First-principles data

Calculations on outward Si diffusion at Pt(111) (absorbed Si (up to 2.15 Å deep) to adsorbed, each in its lowest-energy site, 2.1 atoms/nm²) with RPBE on rescaled rev-vdW-DF2 geometries (remark: not checked against measurements; metastable, as a structure with a displaced host atom lies lower; a lower route may have been missed; a lower minimum on the inner side makes the barrier from there higher; the saddle leads to a state with a displaced host atom) yield an overall barrier (without zero-point energy) of 0.57 eV. Calculations on the ligand transfer F* + Ga(CH3)3 → CH3* + GaF(CH3)2, which hands CH3 to a top Mg atom (originally bonded to 5 F) on MgF2 (110) surface (lateral cell area of 1.58 nm²) with rev-vdW-DF2//r²SCAN+rVV10 (remark: r2SCAN+rVV10 missed its lab check on barriers; a higher saddle may lie on the way; a lower path may exist; no saddle was found; the ligand ends on another atom) yield an overall barrier (largest rise from any state to a later one, desorption included) of 2.36 eV. Calculations on the etch step *TaCl + *Cl → TaCl2(g) (the Ta is an adatom, and takes Cl from the terrace) on Ta(110) with 0.8×10¹⁴ cm⁻² Cl adsorbed on the terrace (lateral cell area of 1.23 nm²) with r²SCAN+rVV10 (remark: not checked against measurements; a higher saddle may lie on the way; the open-shell product is less sure) yield an overall barrier (largest rise from any state to a later one, desorption included) of 6.05 eV. Calculations on inward diffusive transport of fluorine at the stepped (211)-oriented Rh surface (4 F adatoms per cell (5.6 per nm²), the least tightly bound one going from its lowest-energy adsorbed state to its lowest-energy absorbed state up to 2.15 Å deep, the rest staying on the surface) with BEEF-vdW on rescaled rev-vdW-DF2 geometries (remark: not checked against measurements; the saddle leads to a state with a displaced host atom) yield an overall barrier (without zero-point energy) of 4.14 eV. With RPBE//r²SCAN+rVV10, we obtain for the ligand transfer F* + NbCl5 → Cl* + NbFCl4, which hands Cl to a top Al atom (originally bonded to 6 F) on six-coordinate site of α-AlF3(01-12) (lateral cell area of 1.92 nm²) (remark: r2SCAN+rVV10 missed its lab check on barriers; a higher saddle may lie on the way; a lower path may exist; a more strongly bound state lies off this path) an overall barrier (largest rise from any state to a later one, desorption included) of 1.07 eV. With RPBE//r²SCAN+rVV10, we obtain for the etch step *Mo + *NH2 + HF(g) → *Mo-F + NH3(g) (HF turning NH2 into NH3; once the site has reacted with 2 HF) on unmodified β-Mo2N(001) surface (lateral cell area of 1.44 nm²) (remark: not checked against measurements; a barrierless path may exist; a better way to the gas may need less; a higher saddle may lie on the way; its electronic state is in doubt; r2SCAN+rVV10's magnetism here may be an artefact; the surface is metastable, as it has a lower form) an overall barrier (largest rise from any state to a later one, desorption included) of 1.13 eV. With RPBE on rescaled rev-vdW-DF2 geometries, we obtain for diffusion of subsurface N toward the Co/Si-terminated CoSi(100) surface (N coverage 5.1 atoms/nm² (4 per cell), most weakly bound atom moving from its most stable subsurface site (depth ≤ 2.15 Å) to its most stable surface site, the rest staying adsorbed) (remark: not checked against measurements; magnetic, but relaxed without spin; the saddle leads to a state with a displaced host atom) an overall barrier (without zero-point energy) of 0.23 eV. With rev-vdW-DF2, we obtain for inward O diffusion at Ru(10-11) (3 O adatoms per cell (4.5 per nm²), the least tightly bound one going from its lowest-energy adsorbed state to its lowest-energy absorbed state up to 2.15 Å deep, the rest staying on the surface) (remark: not checked against measurements) an overall barrier (without zero-point energy) of 3.06 eV, a zero-point correction to the barrier of 0.01 eV and a rate prefactor (300 °C) of 4.2e+12 s⁻¹. With RPBE on rescaled rev-vdW-DF2 geometries, we obtain for outward N transport at the C49-TiSi2(021) surface terminated by Si (axes a < c < b, 1.2 N atoms/nm², from its most stable site up to 2.37 Å deep to that on the surface) (remark: not checked against measurements; the real surface would probably be partly covered by its own adatoms) an overall barrier (without zero-point energy) of 0.84 eV. With HSE06-D3(BJ)//r²SCAN+rVV10 with a ωB97M-V cluster correction, we obtain for the reaction Cl(g) + H* → HCl(g) (abstraction by a radical) at a surface Si atom on H-terminated 4H-SiC(0001) (periodic cell with a 0.98 nm² cross section) (remark: r2SCAN+rVV10 missed its lab check on barriers; no saddle was found) an overall barrier (largest rise from any state to a later one, desorption included) of 0.18 eV. Calculations on diffusion of subsurface O toward the Si-terminated IrSi(011) surface (b shortest, c longest (b < a < c), O layer of 10.2 nm⁻², 8 per cell, least tightly bound atom from its most stable site at depth ≤ 2.15 Å to its most stable site on the surface, with the others still on the surface) with rev-vdW-DF2 (remark: not checked against measurements; the layer reconstructs the surface, and other reconstructions may be lower; a whole plane shifted sideways, so it may depend on the slab's size; the highest saddle may be that of a move along the surface; the saddle leads to a state with a displaced host atom) yield an overall barrier (without zero-point energy) of 1.54 eV, a zero-point correction to the barrier of -0.04 eV and a rate prefactor (300 °C) of 8.6e+12 s⁻¹. Calculations on the ligand transfer F* + GeCl4 → Cl* + GeFCl3, which hands Cl to a top Zn atom (originally bonded to 5 F) on ZnF2 (110) surface (lateral cell area of 1.65 nm²) with r²SCAN+rVV10 (remark: this method missed its lab check on barriers; a more strongly bound state lies off this path) yield an overall barrier (largest rise from any state to a later one, desorption included) of 0.85 eV. Calculations on the etch step (*Si)2(*SiH)Si• + FNO(g) → (*Si)2(*SiH)SiF + NO(g) (the dangling bond taking F from FNO) on (2×1)-reconstructed Si(100) surface with each dimer atom capped by a single H (periodic slab with a lateral area of 1.18 nm²) with HSE06-D3(BJ)//r²SCAN+rVV10 with a ωB97M-V cluster correction (remark: r2SCAN+rVV10 missed its lab check on barriers; no saddle was found; other bonds change too; semilocal DFT tends to lower or remove radicals' barriers) yield an overall barrier (largest rise from any state to a later one, desorption included) of 1.50 eV. With ωB97M-V//r²SCAN+rVV10, we obtain for the reaction (O)2Hf(NEtMe)2* + H2O → (O)2Hf(NEtMe)(OH)* + HNEtMe (co-reactant's ligand exchange; following O-H* + Hf(NEtMe)4 → O-Hf(NEtMe)3* + HNEtMe and then O-H* + O-Hf(NEtMe)3* → (O)2Hf(NEtMe)2* + HNEtMe; the grafted Hf is bonded to three O of the surface) on hydroxylated monoclinic HfO2(-111), with 2.3 terminal OH and 2.3 bridging OH per nm² (1.31 nm² cell) (remark: r2SCAN+rVV10 missed its lab check on barriers; the path ends above the lowest product, and the step's own rise may be far lower) an overall barrier (largest rise from any state to a later one, desorption included) of 1.54 eV. With rev-vdW-DF2//r²SCAN+rVV10, we obtain for the etch step *OH + *OH → *O + H2O(g) (H2O forming from OH and a neighbouring OH; once the site has reacted with 2 HF) on clean amorphous Al2O3 surface (at a site with one O that starts bonded to H at 0.97, Al at 1.86 and Al at 1.87 Å, whose 0.97 Å bond breaks, 1.11 nm² cell) (remark: not checked against measurements; a higher saddle may lie on the way; includes a rearrangement after desorption; one patch of a glass that a learned potential made; the initial surface may have a lower form) an overall barrier (largest rise from any state to a later one, desorption included) of 1.75 eV. Calculations on B penetration into CoAl(110) (Al/Co termination) (starting at the energetically preferred surface site and ending at the preferred site in the first 2.15 Å below the surface, 1.5 B atoms/nm²) with rev-vdW-DF2 (remark: not checked against measurements) yield an overall barrier (without zero-point energy) of 1.52 eV, a zero-point correction to the barrier of -0.01 eV and a rate prefactor (300 °C) of 6.3e+12 s⁻¹. Calculations on inward N diffusion at Mo(100) (N coverage 5.0 nm⁻² (4 per cell), least strongly bound atom, lowest-energy subsurface site at depth ≤ 2.15 Å → lowest-energy site at depth 2.15–4.3 Å, others stay on the surface) with RPBE on rescaled rev-vdW-DF2 geometries (remark: not checked against measurements) yield an overall barrier (without zero-point energy) of 1.67 eV. With RPBE on rescaled rev-vdW-DF2 geometries, we obtain for outward diffusion of O at the Cu(111) surface (the most weakly bound atom of an adsorbed layer of 5.9 O atoms/nm² (3 per cell), with the others left on the surface, from its most stable site up to 2.15 Å deep to that on the surface) (remark: not checked against measurements; a host atom moved far off its site; the saddle leads to a state with another adatom moved) an overall barrier (without zero-point energy) of 0.33 eV. With r²SCAN+rVV10, we obtain for the ligand transfer F* + SiCl4 → Cl* + SiFCl3, which hands Cl to a top Ga atom (originally bonded to 5 F; already with 1 Cl in place of as many F) on GaF3(01-12), fivefold site (lateral cell area of 2.01 nm²) (remark: this method missed its lab check on barriers; a higher saddle may lie on the way; other bonds change too; the ligand ends on another atom; the saddle covers only a later part of the step) an overall barrier (largest rise from any state to a later one, desorption included) of 0.36 eV. Calculations on outward diffusion of H at the Al-terminated NiAl(100) surface (1.5 H atoms/nm², from its most stable site 2.15 to 4.3 Å deep to that up to 2.15 Å deep) with r²SCAN+rVV10 on rescaled rev-vdW-DF2 geometries (remark: not checked against measurements) yield an overall barrier (without zero-point energy) of 0.57 eV. With RPBE on rescaled rev-vdW-DF2 geometries, we obtain for inward transport of atomic chlorine at the silicon-terminated (112) facet of WSi2 in its tetragonal form (1.2 Cl atoms/nm², from the most stable surface site to the most stable site 2.15–4.3 Å below the surface) (remark: not checked against measurements; the saddle leads to a state with a displaced host atom) an overall barrier (without zero-point energy) of 10.08 eV. With ωB97M-V//r²SCAN+rVV10, we obtain for the reaction OH* + NH3 → NH2* + H2O (surface group's replacement) on hexagonal La2O3(0001) hydroxylated to 10.0 OH/nm² (1.20 nm² slab cell) (remark: not checked against measurements; a higher saddle may lie on the way; a lower path may exist; the path ends above the lowest product, and the step's own rise may be far lower; the product isn't quite the equation's; the saddle covers only a later part of the step) an overall barrier (largest rise from any state to a later one, desorption included) of 2.29 eV. Calculations on diffusion of subsurface F toward the Si/Ti-terminated TiSi(210) surface (axes b < c < a, the most weakly bound atom of an adsorbed layer of 5.1 F atoms/nm² (5 per cell), with the others left on the surface, from its most stable site up to 2.15 Å deep to that on the surface) with BEEF-vdW on rescaled rev-vdW-DF2 geometries (remark: not checked against measurements) yield an overall barrier (without zero-point energy) of 0.35 eV. Calculations on the ligand transfer F* + BCl3 → Cl* + BFCl2, which hands Cl to a top Sn atom (originally bonded to 6 F; already with 1 Cl in place of as many F) on SnF4 (001) surface (lateral cell area of 1.65 nm²) with r²SCAN+rVV10 (remark: this method missed its lab check on barriers; the product has a lower form) yield an overall barrier (largest rise from any state to a later one, desorption included) of 1.36 eV.